With rev-vdW-DF2, we obtain for RhCl(PF3)2* → Rh(PF3)2* + Cl* on Rh(111) already carrying 5.1 × 10¹⁴ H adatoms/cm² (slab area 1.57 × 10⁻¹⁴ cm² per cell) a stretched Rh-Cl bond length in the TS geometry (bond breaking) of 3.00 angstrom, an imaginary frequency of the transition state (magnitude, rigid slab) of 6 1/cm, a net QTAIM charge on the adsorbate in the transition state of -0.34 e and a zero-point vibrational energy correction to the forward reaction barrier of 0.00 eV.